DFT results

Calculations on tetragonal InPd3Zn2 in #123 (uniaxially strained by -3.6% along [100]) with PET-MAD-S 1.6 (machine-learned potential) yield an E_strain of 3.598 meV/atom and a σ (uniaxial, tension positive) of -2.425 GPa. Calculations on tetragonal Ba2CuIrO6 in #87 ((100) in-plane biaxial strain of +3%, no out-of-plane cell relaxation) with MACE-MPA-0 (machine-learned potential) yield an E_strain of 14.21 meV/atom and a ⟨σ∥⟩ (tension positive) of 5.046 GPa. With PET-OMAD-S (machine-learned potential), we obtain for rhombohedral InNTi2 in #160 (under biaxial strain of -4.5% in the (11-20) plane) an E_strain of 53.86 meV/atom and a ⟨σ∥⟩ (tension positive) of -14.37 GPa. Calculations on cubic perovskite CaH3Rb (under biaxial strain of +2.4% in the (001) plane) with PBEsol+D3(BJ) yield an E_strain of 4.017 meV/atom and a ⟨σ∥⟩ (tension positive) of 1.478 GPa. With PET-OMAD-S (machine-learned potential), we obtain for orthorhombic NbO7Y3 in #63 (under biaxial strain of +2.4% in the (001) plane) an E_strain of 12.20 meV/atom and a ⟨σ∥⟩ (tension positive) of 6.120 GPa. Calculations on C13H11Br2N2Sb in Cm (-1% biaxial strain in the (001) plane) with r²SCAN yield an E_strain of 0.103 meV/atom and a ⟨σ∥⟩ (tension positive) of -0.149 GPa. With r²SCAN+D3(BJ), we obtain for orthorhombic C4H10N2O4 in #56 (under biaxial strain of -2% in the (010) plane) an E_strain of 0.625 meV/atom and a ⟨σ∥⟩ (tension positive) of -0.624 GPa. With rev-vdW-DF2, we obtain for h-BN in #194 (uniaxially strained by -1.2% along [1-100]) an E_strain of 3.522 meV/atom and a σ (uniaxial, tension positive) of -10.27 GPa. With MACE-MPA-0 (machine-learned potential), we obtain for hexagonal Co3Mn in #194 (under biaxial strain of -1% in the (0001) plane) an E_strain of 2.197 meV/atom and a ⟨σ∥⟩ (tension positive) of -3.263 GPa. With PET-OMat-S (machine-learned potential), we obtain for Mn8Co10NiPd in I4/mmm (+1.2% biaxial strain in the (001) plane) an E_strain of 2.275 meV/atom and a ⟨σ∥⟩ (tension positive) of 2.526 GPa. With SevenNet-0 (machine-learned potential), we obtain for rhombohedral Sc2SeSi in #166 (uniaxially strained by +1.5% along [11-20]) an E_strain of 0.617 meV/atom and a σ (uniaxial, tension positive) of 0.642 GPa. Calculations on orthorhombic ordered Ga0.25Al0.75P in #25 (under biaxial strain of -1.5% in the (100) plane) with GFN1-xTB (tight binding) yield an E_strain of 4.017 meV/atom and a ⟨σ∥⟩ (tension positive) of -2.117 GPa. Calculations on orthorhombic GaO6Y3 in #36 (uniaxially strained by +0.8% along [100]) with GGA-PBEsol yield an E_strain of 0.505 meV/atom and a σ (uniaxial, tension positive) of 1.760 GPa. Calculations on monoclinic Mo3Ti4 in #12 (under biaxial strain of +3% in the (100) plane) with EAM (force field) yield an E_strain of 25.98 meV/atom and a ⟨σ∥⟩ (tension positive) of 7.943 GPa. With vdW-DF2, we obtain for triclinic ordered Sr0.5Ca0.5Mg2Al2N4 in #1 ((001) in-plane biaxial strain of +2.25%, no out-of-plane cell relaxation) an E_strain of 10.69 meV/atom and a ⟨σ∥⟩ (tension positive) of 5.803 GPa. Calculations on trigonal ClEu2H3 in #164 (under biaxial strain of +0.8% in the (0001) plane) with PET-OMat-S (machine-learned potential) yield an E_strain of 0.673 meV/atom and a ⟨σ∥⟩ (tension positive) of 0.823 GPa. Calculations on trigonal CoFe2 in #164 ((0001) in-plane biaxial strain of +2.4%, no out-of-plane cell relaxation) with MEAM (force field) yield an E_strain of 18.89 meV/atom and a ⟨σ∥⟩ (tension positive) of 10.21 GPa. Calculations on cubic AlPt3 (under biaxial strain of +0.8% in the (110) plane) with SevenNet-0 (machine-learned potential) yield an E_strain of 1.440 meV/atom and a ⟨σ∥⟩ (tension positive) of 1.924 GPa. With r²SCAN, we obtain for rhombohedral BrCsF6 in #166 (uniaxially strained by -1.5% along [0001]) an E_strain of 0.393 meV/atom and a σ (uniaxial, tension positive) of -0.260 GPa. With r²SCAN+rVV10, we obtain for monoclinic O4Ru in #15 ((001) in-plane biaxial strain of +2%, no out-of-plane cell relaxation) an E_strain of 0.591 meV/atom and a ⟨σ∥⟩ (tension positive) of 0.773 GPa. Calculations on monoclinic ordered PbS0.4Se0.4Te0.2 in #12 (uniaxially strained by -2.25% along [010]) with GGA-PBEsol yield an E_strain of 6.578 meV/atom and a σ (uniaxial, tension positive) of -3.407 GPa. Calculations on hexagonal C2GaSiZr4 in #187 (under biaxial strain of +2.4% in the (10-10) plane) with PET-OMat-S (machine-learned potential) yield an E_strain of 13.88 meV/atom and a ⟨σ∥⟩ (tension positive) of 5.490 GPa. With MEAM (force field), we obtain for FeCo2Ni in I-4m2 (+1.6% biaxial strain in the (001) plane, other dimensions held) an E_strain of 7.888 meV/atom and a ⟨σ∥⟩ (tension positive) of 6.703 GPa. With r²SCAN, we obtain for hexagonal InIr2Y in #194 (uniaxially strained by +1.5% along [1-100]) an E_strain of 1.684 meV/atom and a σ (uniaxial, tension positive) of 1.728 GPa. Calculations on tetragonal CoRu5Ta2 in #123 ((100) in-plane biaxial strain of +3%, no out-of-plane cell relaxation) with PET-OMat-S (machine-learned potential) yield an E_strain of 42.12 meV/atom and a ⟨σ∥⟩ (tension positive) of 14.44 GPa. Calculations on orthorhombic S3Sc4 in #65 (shear strain of +3.38% between the [010] and [100] directions) with PET-MAD-S 1.6 (machine-learned potential) yield an E_strain of 3.477 meV/atom and a τ_shear of 1.704 GPa. With EAM (force field), we obtain for monoclinic Au3Cu7 in #12 ([100] axis strained by +2.4%, remaining dimensions unchanged) an E_strain of 6.186 meV/atom and a σ (uniaxial, tension positive) of 6.026 GPa. Calculations on orthorhombic MgO5V2 in #63 (uniaxially strained by -1.2% along [001]) with PET-OMat-S (machine-learned potential) yield an E_strain of 0.605 meV/atom and a σ (uniaxial, tension positive) of -1.196 GPa. Calculations on trigonal LuN2Y in #164 ((0001) in-plane biaxial strain of +2.4%, no out-of-plane cell relaxation) with PET-MAD-S 1.6 (machine-learned potential) yield an E_strain of 18.92 meV/atom and a ⟨σ∥⟩ (tension positive) of 8.661 GPa. With SevenNet-0 (machine-learned potential), we obtain for hexagonal AuBaP in #187 ([0001] axis strained by +1.5%, remaining dimensions unchanged) an E_strain of 1.313 meV/atom and a σ (uniaxial, tension positive) of 1.037 GPa. With rVV10, we obtain for triclinic C4H6Cl10Ge4 in #2 (uniaxially strained by -0.5% along [010]) an E_strain of 0.006 meV/atom and a σ (uniaxial, tension positive) of -0.046 GPa. Calculations on orthorhombic Mn3Sn2 in #62 ((001) in-plane biaxial strain of -2.25%, no out-of-plane cell relaxation) with HSE (remark: doubtful) yield an E_strain of 8.543 meV/atom and a ⟨σ∥⟩ (tension positive) of -3.069 GPa.